{"compound": "solid Zr(C14H20OSi2)Br2 (C14H20OSi2 has SMILES C[Si](C)(O[Si](C)(C)[c-]1cccc1)[c-]1cccc1)", "system": "molecular crystal, space group P21/c, Z = 4 in the primitive cell", "method": "PBE0-D4//rev-vdW-DF2", "remark": "the same calculation in rev-vdW-DF2 missed its lab check on differences between like compounds", "static sublimation energy without vibrational contributions [kJ mol⁻¹]": 127.1, "latent heat of sublimation at 298 K, estimated by subtracting 2RT from the static energy [kJ mol⁻¹]": 122.1, "DFT-D4 dispersion term in the electronic sublimation energy [kJ mol⁻¹]": 128.3}
{"compound": "trifluoroacetylacetone (enol) adsorbed on α-cristobalite SiO2(101) with 2.4 OSiMe3 and 2.4 OH per nm²", "system": "adsorbed without dissociation, 0.61/nm²", "method": "ωB97M-V//r2SCAN+rVV10", "remark": "not checked against measurements; distant slab atoms move, so it may depend on the cell's size; one of several forms of this termination; at best metastable, as a reacted form is lower in r2SCAN+rVV10", "electronic adsorption energy ΔE_ads, exothermic negative [eV]": -0.78}
{"compound": "gas-phase reaction BBr3(PH3) → BBr3 + PH3", "method": "a collision-limit estimate on r2SCAN-D4//PBE0-D3(BJ)", "remark": "not checked against measurements; at the collision or kT/h limit", "log10 k∞ (s⁻¹), upper bound, 300 °C": 13.1}
{"compound": "manganese on the Al sublattice at the Σ3 (111)[1-10] symmetric tilt grain boundary in RuAl with the CsCl structure", "system": "solute coverage of 1.62 nm⁻²", "method": "DFT (LDA)", "remark": "the solute's site lies off the boundary plane", "magnetic moment of the Mn solute [Bohr magnetons]": 2.58}
{"compound": "inward transport of nitrogen atoms at the (0001)-oriented ruthenium surface", "system": "N coverage 5.2 nm⁻² (3 per cell), least strongly bound atom, lowest-energy adsorption site → lowest-energy subsurface site (depth ≤ 2.15 Å), others stay on the surface", "method": "r2SCAN+rVV10 on rescaled rev-vdW-DF2 geometries", "remark": "not checked against measurements", "overall barrier height excluding zero-point energy [eV]": 2.84}
{"compound": "amorphous Al2O3 surface with an OH density of 7.2 nm⁻²", "system": "reaction [CH3S]* + Mo(CO)6 → [CH3S]Mo(CO)5* + CO at a full inhibitor layer of methanethiol (bound by MeSH + OH* → CH3S* + H2O; 4.5 per nm²), less one molecule per cell,, surface cell area 1.11 nm²", "method": "ωB97M-V//r2SCAN+rVV10", "remark": "not checked against measurements; one patch of a glass that a learned potential made; the slab has a lower form", "reaction energy before product desorption, relative to the separated reactants [eV]": -0.45, "overall reaction energy, separated reactants to separated products [eV]": -0.29}
{"compound": "a-InGaZnO4", "system": "In atom (bonded to 6 O at 2.11 to 2.40 Å), no defects, quench #8", "method": "HSE06 on r2SCAN geometries", "remark": "such values missed their lab check, which had only other elements; a learned potential made the glass", "¹¹⁵In quadrupolar coupling constant C_Q [MHz]": 159}
{"compound": "Ta vacancy in amorphous Ta50C25N25", "system": "site average", "method": "DFT (r2SCAN)", "remark": "not checked against measurements; a learned potential made the glass; sites were chosen for an easy hop of the host's atom", "energy of formation with respect to bulk Ta [eV]": 2.70}
{"compound": "adsorbed H2O2 on 4H-SiC(0001):H with every surface Si site bearing one H", "system": "adsorbed without dissociation, 1.02/nm²", "method": "RPBE-D3//r2SCAN+rVV10", "remark": "not checked against measurements; at best metastable, as a reacted form is lower in r2SCAN+rVV10", "electronic adsorption energy ΔE_ads, exothermic negative [eV]": -0.15}
{"compound": "GeSi3", "space_group": "P-4m2", "system": "Na on Ge's site, an ordered alloy", "method": "hybrid DFT (HSE06)", "shortest Na–Si bond length, q = +1 [Å]": 2.70, "displacement of Na from the lattice site in charge state +1 [Å]": 0.77, "shortest Na–Si bond length, q = 0 [Å]": 2.76, "displacement of Na from the lattice site in charge state 0 [Å]": 1.01, "shortest Na–Si bond length, q = -1 [Å]": 2.73, "displacement of Na from the lattice site in charge state -1 [Å]": 1.01}
{"compound": "amorphous Ta54C36N10 (a-Ta54C36N10)", "system": "melt-and-quench method", "method": "DFT-PBEsol", "remark": "some light atoms bonded to each other; one sample is partly crystalline; a learned potential made the glass", "min. N–N NN distance [Å]": 2.52, "separation of the closest N–C pair [Å]": 2.47, "separation of the closest N–Ta pair [Å]": 1.96, "min. C–C NN distance [Å]": 1.39, "separation of the closest C–Ta pair [Å]": 2.00, "min. Ta–Ta NN distance [Å]": 2.62}
{"compound": "slab model of the monoclinic Hf0.5Zr0.5O2 (-101) surface (P21/c, free-standing, 4 cation layers)", "system": "clean surfaces, Hf and Zr occupying alternate lattice planes", "method": "HSE06 on r2SCAN+rVV10 geometries", "remark": "not checked against measurements; the film left that phase as it relaxed, and what it became depends on the search; the k-mesh can miss a band edge", "mean IE of the two faces [eV]": 7.33, "electron affinity referenced to the mean vacuum level of the two surfaces [eV]": 1.81, "calculated electronic band gap (counting any surface states) [eV]": 5.5}
{"compound": "nitrided SiO2 on (001) silicon", "system": "Si atom (bonded to 3 O at 1.62 to 1.64 Å and 1 Si at 2.36 Å; 0.2 Å into the amorphous SiO2 from the interface) in a stack", "method": "r2SCAN ΔSCF on HSE06 geometries", "remark": "atoms' shifts narrowly missed their lab check; one small model of the interface; the frozen core made Si's shifts 12% too large in test molecules; includes this model's interface dipole", "silicon 2p binding energy minus its average over the interior of the Si layer [eV]": 2.66}
{"compound": "a-InZnO (In:Zn = 1:3)", "system": "In atom (bonded to 6 O; 3.82 Å from the defect) at an O vacancy (charge +2; the missing O was bonded to 1 In and 4 Zn; nearest metals Zn at 2.0 Å, Zn at 2.0 Å, In at 2.3 Å, Zn at 2.8 Å and Zn at 2.9 Å)", "method": "DFT (r2SCAN)", "remark": "such values missed their lab check, which had only other elements; a learned potential made the glass; the sign means little, as η is near 1", "¹¹⁵In quadrupolar coupling constant C_Q [MHz]": 203, "η (EFG)": 0.93}
{"compound": "hydroxylated MgO(111), with 13.1 bridging OH per nm²", "system": "band of the bend of OH bonded to three Mg and Mo (the lower in wavenumber of 2 such; one mode per cell) at the reacting site after the step O-H* + MoO2Cl2 → O-MoO2Cl* + HCl, 0.9 nm² surface cell", "method": "rev-vdW-DF2", "remark": "such values missed their lab check in r2SCAN+rVV10; the product may have lower forms", "band position (harmonic approximation) [cm⁻¹]": 788}
{"compound": "the Σ9 (771)/(-5-57)[1-10] asymmetric tilt grain boundary in fcc Ag", "method": "r2SCAN + Landauer transport", "remark": "this method missed its lab check; a lower structure may exist", "resistance-area product [fΩ m²]": 0.208, "average reflection probability R for electrons incident from the (771) grain [%]": 17.4, "average reflection probability R for electrons incident from the (-5-57) grain [%]": 13.7, "Landauer conductance per unit area [×10¹⁵ S/m²]": 0.7470}